First-principles data

* YAlSi in P-62m: hybrid DFT (HSE06) calculated band gap 0.00 eV
* CdZn2S3 in I-4m2, +2.25% biaxial strain in the (001) plane, other dimensions held: DFT (PBEsol) effective mass of electrons 0.14 m_e
* F in R-3m, at 2 GPa: vdW-DF-cx calculated band gap 1.88 eV
* BaCa4Cd in P4/mmm, +3% biaxial strain in the (001) plane: MS-B86bl volume 44.3 Å³ per atom